Computed values

With CCSD(T)//ωB97X-D3(BJ), we obtain for the vapor-phase elimination of atomic O from WO(NH2)2 to give W(NH2)2 (remark: not checked against measurements; some of this molecule's thresholds have a large triples correction; a ground state's spin is unsure) a bond cleavage energy at 0 K of 8.10 eV.
With r2SCAN-D4//ωB97X-D3(BJ), we obtain for the gas-phase dissociation WCl5(SMe2) → WCl4(SMe2) + Cl (remark: not checked against measurements) a bond cleavage energy at 0 K of 2.83 eV.
Calculations on the gas-phase dissociation ZnEtBr → ZnBr + C2H5 with PBE0-D3(BJ)//ωB97X-D3(BJ) (remark: not checked against measurements) yield a bond cleavage energy at 0 K of 2.76 eV.
With CCSD(T)//ωB97X-D3(BJ), we obtain for vapor-phase (CH2SiH3)2 splitting into two neutral CH2SiH3 species (parent molecule: 1,4-disilabutane) (remark: not checked against measurements) a bond cleavage energy at 0 K of 3.52 eV.
Calculations on the gas-phase dissociation GeCl3(OMe) → GeCl2(OMe) + Cl with ωB97M-V//ωB97X-D3(BJ) (remark: not checked against measurements) yield a bond cleavage energy at 0 K of 3.87 eV.
Calculations on the vapor-phase elimination of atomic Cl from ReO3Cl to give ReO3 with ωB97M-V//ωB97X-D3(BJ) (remark: not checked against measurements) yield a bond cleavage energy at 0 K of 4.08 eV.
With B2GP-PLYP-D3(BJ)//ωB97X-D3(BJ), we obtain for the vapor-phase elimination of atomic Br from CaBr2 to give CaBr (remark: not checked against measurements) a bond cleavage energy at 0 K of 4.24 eV.
Calculations on the vapor-phase elimination of atomic H from SbH2I to give SbHI with B2GP-PLYP-D3(BJ)//ωB97X-D3(BJ) (remark: not checked against measurements) yield a bond cleavage energy at 0 K of 2.57 eV.
Calculations on the unimolecular gas-phase decomposition of TaCl3(NH2) to TaCl3 + NH2 with r2SCAN-D4//ωB97X-D3(BJ) (remark: not checked against measurements; a ground state's spin is unsure) yield a bond cleavage energy at 0 K of 3.98 eV.
With B2GP-PLYP-D3(BJ)//ωB97X-D3(BJ), we obtain for the gas-phase dissociation LaCl2(SMe) → LaCl2 + SMe (remark: not checked against measurements) a bond cleavage energy at 0 K of 3.72 eV.
Calculations on the gas-phase dissociation AuMe → Au + CH3 with PBE0-D3(BJ)//ωB97X-D3(BJ) (remark: not checked against measurements) yield a bond cleavage energy at 0 K of 2.57 eV.
With B2GP-PLYP-D3(BJ)//ωB97X-D3(BJ), we obtain for the unimolecular gas-phase decomposition of Sc(NCO)3 to Sc(NCO)2 + NCO (remark: not checked against measurements) a bond cleavage energy at 0 K of 5.42 eV.